{"compound": "SrIn2O4", "space_group": "I4/mmm", "method": "PBEsol+D3(BJ)", "hole mass (harmonic mean over directions) [m_e]": 1.553, "shear modulus (Hill average) [GPa]": 54.60, "Young's modulus (Hill average) [GPa]": 144.0, "elastic constant C11 [GPa]": 226.9, "elastic constant C12 [GPa]": 55.43}
{"compound": "CuMo8", "space_group": "I4/mmm", "system": "+1.5% uniaxial strain along [110], other dimensions held", "method": "DFT (r2SCAN)", "density of states within about 0.2 eV of the Fermi level [states/eV per atom]": 0.743, "energy relative to the unstrained cell [meV/atom]": 3.644, "uniaxial stress, positive in tension [GPa]": 5.005}